According to rev-vdW-DF2, the reaction Al(CH3CH(CH2)CH3)(EtCp)* → Al(EtCp)* + CH3CH(CH2)CH3* on Al/Ir-terminated IrAl(110) (remark: a much lower path may exist) has a Al-C distance in the transition state (breaking bond) of 2.52 Å, a magnitude of the transition state's imaginary frequency (rigid slab) of 173 cm-1, a net Bader charge on the adsorbate in the transition state of 0.57 e and a zero-point correction to the forward barrier of -0.09 eV. According to rev-vdW-DF2, Al(CH$_3$)F* dissociation into AlF* and CH$_3$* on the Al/Ni-terminated NiAl(110) surface has a Al-C distance in the transition state (breaking bond) of 2.99 Å, a magnitude of the transition state's imaginary frequency (rigid slab) of 92 cm-1, a net Bader charge on the adsorbate in the transition state of 0.07 e and a zero-point correction to the forward barrier of -0.03 eV. According to rev-vdW-DF2, AlH$_2$(CH$_3$)* → AlH$_2$* + CH$_3$* on Al-terminated Al$_3$Ta(110) has a Al-C distance in the transition state (breaking bond) of 2.69 Å, a magnitude of the transition state's imaginary frequency (rigid slab) of 211 cm-1, a net Bader charge on the adsorbate in the transition state of -1.01 e and a zero-point correction to the forward barrier of -0.10 eV. According to rev-vdW-DF2, the reaction Al(Cp)* → Al* + (Cp)* on Al-terminated Al3Ti(110) has a Al-C distance in the transition state (breaking bond) of 2.56 Å, a magnitude of the transition state's imaginary frequency (rigid slab) of 63 cm-1, a net Bader charge on the adsorbate in the transition state of -0.64 e and a zero-point correction to the forward barrier of -0.05 eV. According to rev-vdW-DF2, the surface reaction Al(CH$_3$CH(CH$_2$)CH$_3$)3Cl(ads) → Al(CH$_3$CH(CH$_2$)CH$_3$)2Cl(ads) + CH$_3$CH(CH$_2$)CH$_3$(ads) on RhAl(110) with mixed Al/Rh termination has a Al-C distance in the transition state (breaking bond) of 3.06 Å, a magnitude of the transition state's imaginary frequency (rigid slab) of 59 cm-1, a net Bader charge on the adsorbate in the transition state of -0.29 e and a zero-point correction to the forward barrier of 0.05 eV. At the rev-vdW-DF2 level, Al(CH$_3$)$_3$Br* dissociation into Al(CH$_3$)$_2$Br* and CH$_3$* on the Al/Sc-terminated Al$_3$Sc(111) surface (remark: an earlier saddle may be higher) shows a Al-C distance in the transition state (breaking bond) of 2.96 Å, a magnitude of the transition state's imaginary frequency (rigid slab) of 17 cm-1, a net Bader charge on the adsorbate in the transition state of -0.83 e and a zero-point correction to the forward barrier of 0.01 eV. At the rev-vdW-DF2 level, the reaction Al(CH3)2Cl2* + RuCl(CO)3* → Ru(CH3)Cl(CO)3* + Al(CH3)Cl2* on Al-terminated RuAl(100) shows a Al-C distance in the transition state (breaking bond) of 3.11 Å, a C-Ru distance in the transition state (forming bond) of 2.60 Å, a magnitude of the transition state's imaginary frequency (rigid slab) of 356 cm-1, a net Bader charge on the adsorbate in the transition state of -2.29 e and a zero-point correction to the forward barrier of -0.02 eV. At the rev-vdW-DF2 level, Al(C$_2$H$_5$)F* dissociation into AlF* and C$_2$H$_5$* on the Al/Co-terminated CoAl(110) surface shows a Al-C distance in the transition state (breaking bond) of 2.39 Å, a magnitude of the transition state's imaginary frequency (rigid slab) of 80 cm-1, a net Bader charge on the adsorbate in the transition state of 0.50 e and a zero-point correction to the forward barrier of -0.02 eV. At the rev-vdW-DF2 level, the reaction Al(CH3CH(CH2)CH3)I* → AlI* + CH3CH(CH2)CH3* on Al-terminated γ-TiAl(110) shows a Al-C distance in the transition state (breaking bond) of 2.61 Å, a magnitude of the transition state's imaginary frequency (rigid slab) of 41 cm-1, a net Bader charge on the adsorbate in the transition state of -0.99 e and a zero-point correction to the forward barrier of -0.02 eV.